Task: estimate the r2SCAN+U shifted to the HSE06 gap result for TlBaCeBr6 (space group P-31c).
Answer: refractive index at 589 nm (across c) 1.72 and refractive index at 589 nm (along c) 1.68

Task: estimate the r2SCAN result for Sc4Pt3Ag (space group R-3m).
Answer: interband ε2 (0.5 eV) 94, interband ε2 (0.75 eV) 40, interband ε2 (1 eV) 19, interband ε2 (1.25 eV) 10, interband ε2 (1.5 eV) 8.1 and interband ε2 (2 eV) 6.4

Q: What does r2SCAN give for Y6PdSe5 (space group C2/m)?
A: The width of hyperbolic range is 0.00 eV and the mean interband ε2 from 800 to 2500 nm is 29.

Task: estimate the r2SCAN result for LaNiSn2 (space group Cmcm).
Answer: colour CIELAB (L*) 74, colour CIELAB (a*) 2, colour CIELAB (b*) 2 and colour CIELAB (C*) 3

Q: What does r2SCAN+U give for TiNbF6 (space group I4/mmm)?
A: The gap slope with pressure is -12.3 meV/GPa, the calculated gap slope with log volume is 1.22 eV, the calculated least direct gap slope with log volume is 1.00 eV, the log moment slope with log volume is 0.05 and the hydrostatic bulk modulus is 99.1 GPa.

Q: What does r2SCAN give for Y5Fe2Cu (space group I4/mcm)?
A: The formation energy is 0.04 eV per atom.

Q: What does r2SCAN give for Rh2Pd4Pt5 (space group C2/m)?
A: The mean Bader charge (Rh) is 0.24 e, the mean Bader charge (Pd) is 0.07 e and the mean Bader charge (Pt) is -0.15 e.

Q: What does r2SCAN+U+rVV10 give for Rb3Mo2Br9 (space group P63/mmc)?
A: The mean Bader basin volume (Rb) is 29.4 Å³, the mean Bader basin volume (Mo) is 15.0 Å³ and the mean Bader basin volume (Br) is 36.5 Å³.

Q: What does r2SCAN shifted to the HSE06 gap give for Ag2Mo3O9(SeO3) (space group P21/c)?
A: The onset of direct absorption at 1 per μm is 2.89 eV, the calculated onset above band gap is 0.14 eV, the onset of direct absorption at 10 per μm is 3.03 eV, the direct absorption at 589 nm is 0.00 per μm and the efficiency of an ideal solar cell 0.5 μm thick by direct absorption is 5.9 %.

Q: What does r2SCAN give for Y5Ge2B8 (space group P4/mbm)?
A: The mean Bader basin volume (Y) is 14.8 Å³, the mean Bader basin volume (Ge) is 28.6 Å³ and the mean Bader basin volume (B) is 10.4 Å³.

Q: What does HSE06 give for GdGaGe2O7 (space group P21/c)?
A: The calculated band gap is 4.97 eV.

Q: What does r2SCAN give for Sr4CaGe3 (space group I4/mcm)?
A: The colour CIELAB (L*) is 75, the colour CIELAB (a*) is -7, the colour CIELAB (b*) is -2 and the colour CIELAB (C*) is 7.